Calculated properties

compound & symmetry & theory & result \\
\hline
Al1 Mg2 Pa1 S6 & R3, No. 146 & r2SCAN meta-GGA & hole mass (in the ab plane) 1.9 m_e; hole mass (along c) 1.6 m_e \\
Ce1 O2 Se1 Y1 & Cm, No. 8 & r2SCAN meta-GGA & hole mass (along c) 27 m_e \\
Al1 Cr1 V1 & C2/m, No. 12 & r2SCAN meta-GGA & hole mass (along b) 1.5 m_e; hole mass (at 5° from the normal to the bc plane) 2.0 m_e; hole mass (at 5° from c) 6.1 m_e \\
F6 Li3 Rh1 & R3̄, No. 148 & r2SCAN meta-GGA & hole mass (in the ab plane) 23 m_e; hole mass (along c) 23 m_e \\
Na3CeSc3Se8 & R-3m & r2SCAN+rVV10 & hole mass (in the ab plane) 0.71 m_e; hole mass (along c) 9.7 m_e \\
Mn1 O3 Ra1 & P6₃/mmc, No. 194 & r2SCAN+U & hole mass (in the ab plane) 6.3 m_e; hole mass (along c) 2.9 m_e \\
C₁₈H₂₄K₂O₈S₂ & P1̄, No. 2 & r2SCAN+rVV10 & hole mass (at 11° from [1−10]) 6.9 m_e; hole mass (at 12° from c) 27 m_e \\
Be1 Br4 Ge1 & Cmcm, No. 63 & r2SCAN+rVV10 & hole mass (along a) 0.31 m_e; hole mass (along c) 8.8 m_e; hole mass (along b) 11 m_e \\
Ag1 Cr1 H6 Rb2 & P3̄m1, No. 164 & r2SCAN meta-GGA & hole mass (in the ab plane) 4.2 m_e; hole mass (along c) 1.4 m_e \\
Co1 F6 Ra1 & P1̄, No. 2 & r2SCAN+U & hole mass (at 4° from c) 4.2 m_e; hole mass (at 13° from [110]) 34 m_e \\
C13H10ClN3OS & P-1 & r2SCAN+rVV10 & hole mass (at 9° from a) 19 m_e \\
Li1 S8 Tl3 U3 & R3̄m, No. 166 & r2SCAN+rVV10 & hole mass (in the ab plane) 3.6 m_e \\
K1 Np1 S2 & R3̄m, No. 166 & r2SCAN+rVV10 & hole mass (in the ab plane) 0.71 m_e; hole mass (along c) 7.6 m_e \\
Ca5AlTi3NbSi5O25 & P-1 & r2SCAN meta-GGA & hole mass (at 14° from b) 3.2 m_e; hole mass (at 21° from the normal to the bc plane) 12 m_e; hole mass (at 12° from the normal to the ab plane) 44 m_e \\
Bi1 In1 Te1 & Pnma, No. 62 & r2SCAN+rVV10 & hole mass (along a) 0.38 m_e; hole mass (along b) 0.62 m_e; hole mass (along c) 2.5 m_e \\
Cl6 In1 Li1 Mn1 & P4₂nm, No. 102 & r2SCAN+U & hole mass (along c) 6.3 m_e \\